We ran DFT-r2SCAN on orthorhombic HfZr$_5$GaSb$_2$ (Amm2) (biaxially strained by -2% in the (001) plane) and found that its first-shell Hf bond distance (max.) is 3.358 Å and its relative change in the (001) interplanar spacing is 1.566 %.
We ran DFT-r2SCAN on orthorhombic HfRh$_5$ (Cmmm) and found that its first-shell Hf bond distance (max.) is 2.791 Å.
When orthorhombic HfO$_2$ (Pmn2$_1$) is calculated with DFT-HSE06, the first-shell Hf bond distance (max.) is 2.283 Å.
We ran DFT-PBEsol on orthorhombic HfZrO$_2$Se$_2$ (Pmm2) (at 2 GPa) and found that its first-shell Hf bond distance (max.) is 1.965 Å and its ΔV/V is -1.888 %.
We ran DFT-r2SCAN on monoclinic Sc$_5$HfN$_6$ (C2/m) (under uniaxial strain of -0.5% in the [100] direction) and found that its first-shell Hf bond distance (max.) is 2.220 Å and its mean transverse normal strain is 0.094 %.
We ran DFT-r2SCAN on monoclinic Hf$_2$Te (C2/m) (biaxially strained by +1% in the (001) plane) and found that its first-shell Hf bond distance (max.) is 3.789 Å and its relative change in the (001) interplanar spacing is -0.720 %.
We ran DFT-r2SCAN on HfZrMo4O16 (C2) (+0.5% biaxial strain in the (001) plane) and found that its first-shell Hf bond distance (max.) is 2.300 Å and its relative change in the (001) interplanar spacing is -0.366 %.
When monoclinic HfTa$_2$Te$_6$ (C2/m) (at 2 GPa) is calculated with r2SCAN+D3(BJ), the first-shell Hf bond distance (max.) is 2.840 Å and the ΔV/V is -5.221 %.
We ran DFT-r2SCAN on orthorhombic HfPtGe (Pnma) and found that its first-shell Hf bond distance (max.) is 3.473 Å.
We ran DFT-PBEsol on orthorhombic Hf$_4$Mn (Ibam) (biaxially strained by +1% in the (001) plane) and found that its first-shell Hf bond distance (max.) is 3.491 Å and its relative change in the (001) interplanar spacing is -1.163 %.
When orthorhombic Hf$_2$Ti$_2$In (Pmmm) (biaxially strained by +2% in the (001) plane) is calculated with DFT-r2SCAN, the first-shell Hf bond distance (max.) is 3.271 Å and the relative change in the (001) interplanar spacing is -1.846 %.
We ran DFT-HSE06 on monoclinic In$_2$HfBr$_2$I$_4$ (C2/m) (biaxially strained by +1.5% in the (100) plane) and found that its first-shell Hf bond distance (max.) is 2.863 Å and its relative change in the (100) interplanar spacing is -0.929 %.
When monoclinic Hf$_3$ZrPd$_4$Ge$_4$ (Pm) (biaxially strained by -0.5% in the (001) plane) is calculated with DFT-r2SCAN, the first-shell Hf bond distance (max.) is 3.486 Å and the relative change in the (001) interplanar spacing is 0.386 %.
We ran DFT-r2SCAN on triclinic HfNb$_3$In$_2$ (P1) and found that its first-shell Hf bond distance (max.) is 3.618 Å.
When triclinic Hf$_{12}$Te$_3$S (P1) (biaxially strained by +2.4% in the (001) plane) is calculated with DFT-r2SCAN, the first-shell Hf bond distance (max.) is 3.665 Å and the relative change in the (001) interplanar spacing is -1.645 %.
We ran rev-vdW-DF2 on HfZrV2Se8 (P2/m) (at 1 GPa) and found that its first-shell Hf bond distance (max.) is 2.644 Å and its ΔV/V is -2.635 %.
We ran DFT-r2SCAN on orthorhombic HfSc$_2$Pt$_2$Ag$_3$ (Amm2) (at 10 GPa) and found that its first-shell Hf bond distance (max.) is 2.677 Å and its ΔV/V is -6.985 %.
When monoclinic HfZr$_2$PdNi$_3$Sb$_4$ (Pm) (biaxially strained by +1.6% in the (001) plane) is calculated with DFT-r2SCAN, the first-shell Hf bond distance (max.) is 3.276 Å and the relative change in the (001) interplanar spacing is -1.329 %.
We ran DFT-r2SCAN on monoclinic HfTaV$_2$C$_4$ (C2/m) (under uniaxial strain of +3% in the [100] direction) and found that its first-shell Hf bond distance (max.) is 2.267 Å and its mean transverse normal strain is -0.626 %.
We ran DFT-r2SCAN on triclinic HfNbTaTiC$_4$ (P$\bar{1}$) and found that its first-shell Hf bond distance (max.) is 2.280 Å.
When CeCuHf2N4 (Cmcm) (+2.4% biaxial strain in the (001) plane) is calculated with DFT-PBEsol, the first-shell Hf bond distance (max.) is 2.330 Å and the relative change in the (001) interplanar spacing is -1.322 %.
We ran DFT-r2SCAN on monoclinic HfMo$_3$N$_4$ (C2/m) (under uniaxial strain of -3% in the [001] direction) and found that its first-shell Hf bond distance (max.) is 2.239 Å and its mean transverse normal strain is 0.682 %.